First-principles data

SiCl₂CH₃/Cu(111) by rev-vdW-DF2 -> shortest interfacial Si–Cu bond, adsorbate Si to surface Cu 2.29 Å, carbon–hydrogen bond length in the adsorbate 1.10 Å, carbon–silicon bond length in the adsorbate 1.88 Å, silicon–chlorine bond length in the adsorbate 2.15 Å